Simulation summary

formula; system; theory; remark; E_B of occupied level 8 (numbered from the HOMO, degenerate levels grouped) [eV]; E_B of occupied level 9 (numbered from the HOMO, degenerate levels grouped) [eV]; E_B of occupied level 10 (numbered from the HOMO, degenerate levels grouped) [eV]; E_B of occupied level 11 (numbered from the HOMO, degenerate levels grouped) [eV]; E_B of occupied level 12 (numbered from the HOMO, degenerate levels grouped) [eV]; E_B of occupied level 13 (numbered from the HOMO, degenerate levels grouped) [eV]
gaseous ZnEt(vinyl); name: ethyl(vinyl)zinc; G0W0@ωB97X-D3(BJ)//ωB97X-D3(BJ); not checked against measurements; 14.8; 15.1; 16.6; 16.7; 18.6; 19.9
gaseous Ga(MeCp)Me2; name: dimethyl(methylcyclopentadienyl)gallium; G0W0@ωB97X-D3(BJ)//ωB97X-D3(BJ); not checked against measurements; 13.7; 14.0; 14.5; 14.7; 16.4; 17.4